DFT results

* indium gallium phosphide InGa2P3 in P63mc, neutral In on the Ga site (site 2 of 2), vs. pure elements, 36 atoms/cell: r²SCAN+D4+SOC (remark: doubtful: it includes the strain energy of another functional's geometry) formation energy 0.2 eV
* ordered Sn0.25Ge0.75 in Fmm2, neutral Sn on the Ge site (next to 2 Ge and 2 Sn), 32-atom cell, Sn-rich growth conditions: MACE-MPA-0 (machine-learned potential) formation energy 0.3 eV
* VSiC2 in P3m1, neutral Si-site vacancy (site 2 of 2), vs. pure elements, 32 atoms/cell: PBEsol formation energy 5.9 eV
* ordered Ge0.125Si0.875 in P-43m, neutral Si-site vacancy (next to 4 Si), 32-atom cell, Ge-rich growth conditions: PBEsol (remark: doubtful: it includes the strain energy of another functional's geometry) formation energy 3.7 eV
* titanium niobium nitride Ti5Nb2N7 in C2/m, neutral N-site vacancy (site 4 of 4), vs. pure elements, 42 atoms/cell: PET-OMat-S (machine-learned potential) formation energy 2.2 eV
* intermetallic WRe2 in P-3m1, neutral H interstitial defect, 24-atom cell, W-rich growth conditions: r2SCAN (remark: doubtful: it includes the strain energy of another functional's geometry) formation energy 0.3 eV
* GeSi2N4 in Cc, neutral N-site vacancy (site 1 of 4), vs. pure elements, 28 atoms/cell: LDA (remark: doubtful: it includes the strain energy of another functional's geometry) formation energy 4.9 eV
* TaMoS3Te in P3m1, neutral S-site vacancy (site 3 of 3), vs. pure elements, 24 atoms/cell: PBE+D3(BJ) formation energy 3.6 eV
* niobium tungsten sulfide NbWS4 in Pmmn, neutral Nb-site vacancy, vs. pure elements, 24 atoms/cell: MACE-MPA-0 (machine-learned potential) (remark: doubtful: it includes the strain energy of another functional's geometry) formation energy 5.1 eV
* La3YO6 in P3m1, neutral O vacancy (site 6 of 6), 30-atom cell, from the pure elements: MACE-MPA-0 (machine-learned potential) formation energy 5.7 eV
* MnP-type PdGe, neutral Pd-site vacancy, 32-atom cell, Ge-rich growth conditions: PBEsol formation energy 0.7 eV
* Hf2S2SeTe in P3m1, neutral Se vacancy, 24-atom cell, from the pure elements: rVV10 formation energy 3.8 eV